Calculated properties

Crystal	Case	Theory	Remark	Adsorption energy before reaction (negative if bound) [eV]	Reaction energy (from the separated reactants to the separated products) [eV]	Reaction energy (from the separated reactants to the adsorbed products, before desorption) [eV]	Desorption energy of the gaseous product [eV]
α-cristobalite SiO2(101) at a hydroxyl coverage of 4.9 nm⁻² (one OH per silanol Si)	reaction Ge-O-H* + TiCl4 → Ge-O-TiCl3* + HCl (next cycle's ligand exchange; following O-H* + GeCl4 → O-GeCl3* + HCl and then O-GeCl3* + H2O → O-GeCl2(OH)* + HCl and then O-GeCl2(OH)* + H2O → O-GeCl(OH)2* + HCl and then O-GeCl(OH)2* + H2O → O-Ge(OH)3* + HCl; the grafted Ge is bonded to one O of the surface), 1.63 nm² cell	HSE06-D3(BJ)//r2SCAN+rVV10 with a CCSD(T) cluster correction	not checked against measurements	-0.86	-0.42	-0.93	0.51